Computed values

MoS4Zr (P-6m2), Se-on-S substitution (SeS) (next to 3 Mo), 1 in 16 by rev-vdW-DF2 → DOS near EF (about ±0.4 eV) 0.192 states/eV per atom
ordered NiP0.5As0.5 (C2/m), neutral Ni-site vacancy (VNi) (next to 2 As, 2 Ni and 4 P), 32-atom cell by r2SCAN meta-GGA → DOS near EF (about ±0.4 eV) 0.446 states/eV per atom
L12 Fe3Ni (Pm-3m) by DFT (PBEsol) (remark: doubtful) → DOS near EF (about ±0.4 eV) 1.306 states/eV per atom, spin polarisation near the Fermi level -15.19 %, largest on-site spin moment 2.321 μB
Au2CuSn3 (P-3m1), Ag-on-Au substitution (AgAu) (next to 2 Cu and 6 Sn), 8.33% Ag by DFT (PBEsol) → DOS near EF (about ±0.4 eV) 0.328 states/eV per atom
delta-AuSn (P63/mmc), Pd substituting for Au, 12.5% Pd by DFT (PBEsol) (remark: doubtful) → DOS near EF (about ±0.4 eV) 0.347 states/eV per atom
ordered NbSTe0.25Se0.75, 2D slab by DFT (PBEsol) → DOS near EF (about ±0.4 eV) 0.679 states/eV per atom, mixing energy relative to isostructural NbSSe and NbSTe sheets 3.182 meV per atom
Se4TaW (P-6m2), neutral Se-site vacancy (VSe) (next to 3 Ta), 24-atom cell by DFT-LDA (remark: doubtful) → DOS near EF (about ±0.4 eV) 0.335 states/eV per atom
Ir3O8Ru (Cmmm) by SCAN → DOS near EF (about ±0.4 eV) 0.470 states/eV per atom
AsGa5N2P2 (Cm), C-on-N substitution (CN) (site 1 of 2), 1 in 6 by r2SCAN meta-GGA → DOS near EF (about ±0.4 eV) 0.082 states/eV per atom
ordered AgAsS1.5Te1.5 (Cm) by r2SCAN meta-GGA → DOS near EF (about ±0.4 eV) 0.313 states/eV per atom
Ti2SiGe (Pmmm), In substituting for Ge, 1 in 8 by DFT (PBEsol) → DOS near EF (about ±0.4 eV) 0.642 states/eV per atom
LiRh (P-6m2), neutral Li self-interstitial (Li_{i}), 36-atom cell by TPSS → DOS near EF (about ±0.4 eV) 0.617 states/eV per atom
YCo2B2 (I4/mmm), Pd substituting for Co, 1 in 10 by DFT-LDA → DOS near EF (about ±0.4 eV) 0.384 states/eV per atom
MoNbW (P3m1) by TPSS → DOS near EF (about ±0.4 eV) 0.491 states/eV per atom
AlNTi2 (P6_3/mmc) by DFT (PBE) → DOS near EF (about ±0.4 eV) 0.447 states/eV per atom
A15 SiV3 (Pm-3n), neutral Si-site vacancy (v_{Si}), 32-atom cell by DFT (PBEsol) → DOS near EF (about ±0.4 eV) 1.250 states/eV per atom
MoSe4Sn (P-6m2), P-on-Se substitution (PSe) (next to 3 Mo), 1 in 16 by r2SCAN+rVV10 → DOS near EF (about ±0.4 eV) 0.276 states/eV per atom
SiTi (Cmmm), Ni-on-Si substitution (NiSi), 1 in 16 by r2SCAN meta-GGA → DOS near EF (about ±0.4 eV) 0.566 states/eV per atom
Co3Ga (P6_3/mmc), Al-on-Ga substitution (AlGa), 1 in 6 by DFT (PBEsol) → DOS near EF (about ±0.4 eV) 1.346 states/eV per atom, spin polarisation near the Fermi level -65.47 %, total spin moment per cell 22.35 μB, largest on-site spin moment 1.289 μB
PbSi5Ge6 (P3m1), As substituting for Ge (site 2 of 6), 1 in 18 by DFT-LDA (remark: doubtful) → DOS near EF (about ±0.4 eV) 0.206 states/eV per atom
TaSe2, Y substituting for Ta in a sheet, 14.3% Y by DFT (PBE) → DOS near EF (about ±0.4 eV) 0.512 states/eV per atom
SSe3SnTi (Pm), Sc-on-Ti substitution (ScTi), 25% Sc by DFT-LDA (remark: doubtful) → DOS near EF (about ±0.4 eV) 0.337 states/eV per atom
As2W (C2/m) by DFT (PBEsol) → DOS near EF (about ±0.4 eV) 0.422 states/eV per atom
TiSnSe4 (P-3m1), under +1% of biaxial strain in the (0001) plane by DFT (PBE) → DOS near EF (about ±0.4 eV) 0.276 states/eV per atom
ordered W0.375Mo0.625N (P-6m2), S-on-N substitution (SN) (site 4 of 4), 12.5% S by BLYP → DOS near EF (about ±0.4 eV) 0.503 states/eV per atom
TiWMoC2 (R3m) by rev-vdW-DF2 → DOS near EF (about ±0.4 eV) 0.590 states/eV per atom
Si4TaTi (F222), neutral Ta-site vacancy (VTa), 48-atom cell by r2SCAN meta-GGA → DOS near EF (about ±0.4 eV) 0.290 states/eV per atom
RhZr2 (I4/mcm) by r2SCAN meta-GGA → DOS near EF (about ±0.4 eV) 1.201 states/eV per atom
ZrSSe (P-6m2) by PBE+D3(BJ) → DOS near EF (about ±0.4 eV) 0.288 states/eV per atom
RhRu5 (Pmm2), Pt-on-Ru substitution (PtRu) (site 4 of 7), 5% Pt by DFT (PBEsol) → DOS near EF (about ±0.4 eV) 0.930 states/eV per atom
Fe3Ge (Pm-3m), neutral Ge-site vacancy (VGe), 32-atom cell by DFT (PBEsol) → DOS near EF (about ±0.4 eV) 0.782 states/eV per atom, spin polarisation near the Fermi level -39.85 %, total spin moment per cell 53.22 μB, largest on-site spin moment 2.284 μB
ordered Hf0.5Zr0.5 (P-6m2), Ta-on-Hf substitution (TaHf), 1 in 18 by DFT (PBEsol) → DOS near EF (about ±0.4 eV) 1.014 states/eV per atom